- Nb-V-Mo compound NbVMo2 (#225): PET-MAD-S 1.6 (machine-learned potential) polycrystalline longitudinal sound velocity 5.116 km/s, transverse elastic wave velocity in the polycrystal 2.503 km/s, ΘD (elastic) 333.7 K
- calcium copper silicide (CaCu2Si) (#194), (10-10) slab, 7.0 Å thick film: PBEsol (remark: doubtful) E_vac − EF 3.5 eV
- Ba3As2P (#189), O(i)× defect, 36-atom host supercell: r2SCAN maximum change in position of a host atom 0.231 Å
- InAl2P2Sb (Imm2): HSE06 a 4.101 Å, cell parameter along the b axis 4.142 Å, lattice constant c 17.49 Å, theoretical density 3.940 g/cc, mean nearest-neighbor separation 2.473 Å, shortest interatomic distance 2.407 Å
- MgHgS2 (I-42d), neutral Mg vacancy, 40-atom cell: PBEsol+D3(BJ) (remark: doubtful: the moment doesn't fit the electron count, so bands are partly filled on this k-mesh) total magnetization of the cell 1.239 Bohr magnetons, largest on-site spin moment 0.107 Bohr magnetons
- Ti-Ta-Co compound TiTa3Co8 (#115), Sc(Ta) defect (next to 12 Co and 4 Ta), 1/6 substitution: PET-OMat-S (machine-learned potential) substitutional energy -0.1 eV
- niobium platinum germanide (NbPtGe) (#62), (001) slab, 7.5 Å thick film: optB88-vdW (remark: doubtful: it includes the strain energy of another functional's geometry) E_surf 1.8 J/m²
- La-Rh-Pd compound La4RhPd (#124), (101) slab, 7.1 Å thick film: PBEsol E_vac − EF 2.8 eV
- La3Bi2Te (P-3m1), (11-20) surface, 9.2 Å film: r2SCAN E_vac − EF 3.2 eV
- HMnCl3, sheet: PBEsol conduction band minimum below the vacuum level 4.3 eV
- niobium indium gallium boride (Nb4InGaB2) (#187), Ga(In)× defect, 32-atom host supercell: MS1 electronic DOS in a window of about ±0.4 eV centered on the Fermi energy 0.313 states/eV per atom
- Ti2Ir2Co2ZnAl (P-4m2), neutral Zn-on-Ti antisite (site 1 of 2), 32-atom cell: optPBE-vdW electronic DOS in a window of about ±0.4 eV centered on the Fermi energy 0.482 states/eV per atom, DOS spin polarization near EF 22.07 %, total magnetization of the cell 2.088 Bohr magnetons, largest on-site spin moment 0.357 Bohr magnetons
- ordered Bi2S2.5Se0.5 (010) surface (#12), 8.1 Å thick film: PBEsol+D3 conduction band minimum below the vacuum level 4.5 eV
- Rh-Ni-In compound Rh5NiIn6 (#10): r2SCAN electronic DOS in a window of about ±0.4 eV centered on the Fermi energy 0.408 states/eV per atom
- hafnium tungsten titanium oxide (Hf2WTiO8) (#44), (010) slab, 10.1 Å thick film: HSE06 VBM depth below vacuum 4.4 eV
- Sc6GeTe5 (010) surface (#12), 12.2 Å thick film: r2SCAN E_vac − EF 3.3 eV